Calculated properties

compound, symmetry, theory, result
orthorhombic SrAu2SnS4, #20, r²SCAN, energy of formation -0.8 eV per atom
Ba3Nb2O7, I4/mmm, HSE06, largest atomic moment 0.10 μB; magnetisation 0.03 T